Computed values

At the r²SCAN with HSE06 band edges level, Ti$_2$Ga$_3$ on top of Cd$_2$SeTe(110) (remark: this method failed its lab check) shows an E$_c$ − E$_F$ at the interface of -0.22 eV and an E$_F$ − E$_v$ at the interface of 1.32 eV.
At the r²SCAN with HSE06 band edges level, tantalum trialuminide on top of AlGaN$_2$(000$\bar{1}$) (remark: this method failed its lab check) shows an E$_c$ − E$_F$ at the interface of 0.89 eV and an E$_F$ − E$_v$ at the interface of 3.29 eV.
According to r²SCAN+rVV10 with HSE06 band edges, silicon carbide (110) (zinc blende type) covered by scandium trialuminide (111) has an E$_c$ − E$_F$ at the interface of 0.52 eV.
According to r²SCAN+rVV10 with HSE06 band edges, potassium(110)/gallium phosphide (110) (remark: this method failed a lab check: a barrier's change between two metals on one substrate) has an E$_c$ − E$_F$ at the interface of 1.47 eV and an E$_F$ − E$_v$ at the interface of 0.74 eV.
According to r²SCAN+rVV10 with HSE06 band edges, P63/mmc Er(10-10) on Pnma GeS(100) (remark: this method failed a lab check: a barrier's change between two metals on one substrate; 4f levels left out) has an E$_c$ − E$_F$ at the interface of 0.34 eV and an E$_F$ − E$_v$ at the interface of 1.35 eV.
At the r²SCAN with HSE06 band edges level, Pt$_2$Ga$_3$ on top of InAlAs$_2$(001) (remark: this method failed its lab check) shows an E$_c$ − E$_F$ at the interface of 0.60 eV and an E$_F$ − E$_v$ at the interface of 0.76 eV.
At the r²SCAN with hybrid band edges level, amorphous Ba$_{0.9}$Al$_{0.1}$O$_{1.05}$ on top of 3C-SiC (remark: a learned potential made the glass; this method failed its lab check) shows a conduction band discontinuity (Ba$_{0.9}$Al$_{0.1}$O$_{1.05}$ relative to 3C-SiC) of 1.633 eV and a valence band discontinuity (barrier for holes) of 0.257 eV.
At the r²SCAN with HSE06 band edges level, copper(II) sulfide on top of silicon(111) (remark: this method failed its lab check) shows an E$_c$ − E$_F$ at the interface of 0.31 eV and an E$_F$ − E$_v$ at the interface of 0.81 eV.
According to r²SCAN with HSE06 band edges, Hf$_3$Si$_2$ on top of silicon(111), with segregated S (remark: this method failed its lab check) has an E$_c$ − E$_F$ at the interface of 0.34 eV and an E$_F$ − E$_v$ at the interface of 0.78 eV.
At the HSE level, NiGe(001) contact to Ge(001) with tin substituted for germanium at the interface (1.03×10¹⁴ cm⁻²) (remark: the Fermi level reaches a band edge; an idealized interface; the same calculation in r2SCAN failed its lab check) shows an electron SBH of 0.73 eV and a Schottky barrier height to p-type material, φ$_{Bp}$ of 0.01 eV.
At the r²SCAN with HSE06 band edges level, niobium trialuminide on top of gallium nitride (000$\bar{1}$) (remark: this method failed its lab check) shows an E$_c$ − E$_F$ at the interface of 0.18 eV and an E$_F$ − E$_v$ at the interface of 2.97 eV.
According to r²SCAN with HSE06 band edges, lithium on top of In$_2$AsP(001) (remark: this method failed a lab check: a barrier's change between two contacts on one III–V crystal; this method failed a lab check: a barrier's change between two nitrides or other such compounds on Si or Ge) has an E$_c$ − E$_F$ at the interface of -0.65 eV and an E$_F$ − E$_v$ at the interface of 1.40 eV.